Calculations on a two-dimensional crystal of tin oxide SnO [Pmn2₁, no. 31] (2 layers thick) with HSE06@PBE yield a conduction band minimum below the vacuum level of 2.92 eV. When SnO (P4/nmm) is measured, the electron affinity is 3.8 eV (printed film about 4 nm thick, UPS).
With DFT (LDA), we obtain for a neutral W vacancy (next to 6 Te) in WSTe [P-6m2] (under -1.2% of biaxial strain in the (0001) plane, 24-atom cell, from the pure elements) (remark: doubtful: it includes the strain energy of another functional's geometry) an E_form of 2.09 eV.
Calculations on substitutional titanium on the scandium site (Ti_Sc) in scandium indium nitride Sc₄InN₅ [I4/m, no. 87] (sublattice concentration 1/12) with DFT-PBE yield a calculated energy gap between occupied and unoccupied states of 0.000 eV.
With DFT-PBE, we obtain for a (112̄0) slab of GaIn₂PAs₂ [P3m1, no. 156] (4.2 Å thick) a calculated minimum direct energy gap of 1.772 eV.
Calculations on the indium gallium aluminum oxide InGa₂AlO₆ [Cm, no. 8] with HSE06@PBE yield a calculated width of the largest electronic gap close to E_F of 3.740 eV and a calculated energy gap between occupied and unoccupied states of 3.740 eV.
Calculations on MoW₃Se₃S₃Te₂ [Pm, no. 6] with r2SCAN+D3(BJ) yield an average nearest-neighbor distance around S (CN = 3) of 2.419 Å and an average nearest-neighbor distance around Se (CN = 3) of 2.531 Å.
With HSE03, we obtain for a (110) slab of chalcopyrite GaCuTe₂ (4.2 Å thick) a conduction band minimum below the vacuum level of 3.55 eV.
With PBE+D3, we obtain for a (101̄0) slab of wurtzite MgTe (16.0 Å thick) a conduction band minimum below the vacuum level of 3.70 eV.
Calculations on a sheet of K2Pb3C3O9F2 [P63/mmc] (1 layer) with PBE+D3(BJ) yield an energy of cleavage of 0.52 J m⁻².
Calculations on Mg substituting for Cd in Li2CdPb [Fm-3m] (1 in 8) with DFT-PBEsol yield a unit-cell parameter a of 6.731 Å, an average distance from the impurity site to the 8 nearest atoms of 2.972 Å and a change in average atomic volume of 0.273 %.
With DFT-PBE, we obtain for a (010) slab of iron nickel boride FeNi₃B₄ [Amm2, no. 38] (7.1 Å thick) a DOS within ~0.2 eV of E_F of 0.428 states/eV per atom, a spin polarisation in the vicinity of the Fermi level of -4.86 % and a largest local spin magnetic moment μ_spin of 1.892 μB.
With DFT-r2SCAN, we obtain for AlIn₃PSb₃ [Amm2, no. 38] a unit-cell parameter a of 4.448 Å, a unit-cell parameter b of 8.911 Å, a cell parameter along the c axis of 12.61 Å, a crystal density of 5.102 g/cm3, an average nearest-neighbor distance ⟨d_NN⟩ of 2.625 Å and an average nearest-neighbor distance around Al (CN = 4) of 2.659 Å.
Calculations on substitutional nitrogen on the oxygen site (N_O) in tetragonal ZrO₂ (sublattice concentration 1/16) with DFT-PBE yield a total spin moment per cell of 1 μB and a largest local spin magnetic moment μ_spin of 0.523 μB.
With DFT-PBE, we obtain for a two-dimensional crystal of GaInTeSe (remark: doubtful) an IP of 5.30 eV.
With DFT-PBEsol, we obtain for the (010) surface of HfTiSi2 [Pmn21] (13.3 Å film) a WF of 2.82 eV.
Calculations on ZrHf₂S₅Se [Cm, no. 8] with PBE+D3(BJ) yield a direction-averaged hole mass m_h (harmonic mean) of 0.642 m_e, a Hill-averaged shear modulus G_H of 27.85 GPa and an E_VRH of 67.45 GPa.